Calculated properties

r2SCAN meta-GGA run on Ga4Ir3Rh (P4/mmm) finished: average interband ε₂ between 800 and 2500 nm = 23
r2SCAN meta-GGA run on MnCrV2 (P4/mmm) finished: average interband ε₂ between 800 and 2500 nm = 30
r2SCAN meta-GGA run on BiZr2S (R3m) finished: average interband ε₂ between 800 and 2500 nm = 28
r2SCAN meta-GGA run on Pd8In2As (Immm) finished: average interband ε₂ between 800 and 2500 nm = 37
r2SCAN meta-GGA run on YSbS (I4/mmm) finished: average interband ε₂ between 800 and 2500 nm = 4.8
r2SCAN+rVV10 run on BiLa3NSe (P2_1/m) finished: average interband ε₂ between 800 and 2500 nm = 6.4
r2SCAN+rVV10 run on La8Ge3SbTe4 (R-3m) finished: average interband ε₂ between 800 and 2500 nm = 6.5
r2SCAN meta-GGA run on Rh6NbSc (P-6m2) finished: average interband ε₂ between 800 and 2500 nm = 45